{"formula": "TiTaO4", "sg": "Cmmm", "case": "(010) surface, 13.5 Å film", "xc": "PBEsol", "work function Φ [eV]": 4.3}